Within DFT-PBEsol, La3Ba3As2PSe3 (Cm, monoclinic) is found to have a mean atomic volume of 31 Å³ per atom.